First-principles data

compound & symmetry & system & method & remark & result \\
\hline
Pd$_{2}$Si & P$\bar{6}$2m & Li substitutional on Pd (Li$_{\mathrm{Pd}}$), lowest-energy inequivalent site & DFT-r2SCAN & - & partial charge on lithium from Bader analysis 0.87 e; local magnetic moment on Li 0 Bohr magnetons; relaxation volume 0.5 Å³; closest Li-Si contact 2.68 Å; closest Li-Pd contact 2.75 Å \\
an extra Li atom in amorphous MoN & - & relaxed from the largest voids, mean over sites & DFT-r2SCAN & a learned potential made the glass & Li Bader charge in the transition state for the lowest-barrier migration hop 0.85 e; Bader volume of Li at the saddle point of the lowest-barrier hop 2.8 Å³; local magnetic moment of Li at the transition state of the lowest-barrier jump 0 Bohr magnetons; nearest-neighbour distance of Li at the saddle point of the lowest-barrier hop 1.83 Å \\